We ran HSE06 (partly with r2SCAN force constants) + T-matrix and Boltzmann transport on the point defect Sr_{Si} in 4H-SiC (4H polytype, quasi-cubic (k) Si site, charge -2, no free-carrier scattering, 1e20 defects/cm³) (remark: the same calculation in r2SCAN missed its lab check on dopants that give free carriers; the defect's scattering is probably a little low; from a small supercell, whose images affect the defect strongly) and found that its average phonon-defect scattering rate at 2 THz due to force-constant changes only is 0.94 ns⁻¹, its average phonon-defect scattering rate at 3 THz due to force-constant changes only is 7.6 ns⁻¹, its average phonon-defect scattering rate at 4 THz due to force-constant changes only is 110 ns⁻¹, its average phonon-defect scattering rate at 6 THz due to force-constant changes only is 140 ns⁻¹, its average phonon-defect scattering rate at 8 THz due to force-constant changes only is 130 ns⁻¹ and its average phonon-defect scattering rate at 12 THz due to force-constant changes only is 83 ns⁻¹.